Q: What does r2SCAN+rVV10 give for CsCd2Se3 (cesium cadmium selenide) [#5]?
A: The theoretical density is 5.01 g/cm3 and the cohesive energy Ec is 2.79 eV atom⁻¹.